Computed values

## orthorhombic KGeI3 (potassium germanium iodide) (space group Pna2_1, orthorhombic)
DFT-HSE06 results
theoretical electronic band gap: 2.15 eV

## AgSc(CO3)2 (space group R-3)
DFT-HSE06 results
theoretical electronic band gap: 4.77 eV

## LiSrP (space group P-6m2)
DFT-HSE06 results
theoretical electronic band gap: 1.44 eV

## K2H(NH2) (space group Cm)
HSE06+D3 results
theoretical electronic band gap: 4.20 eV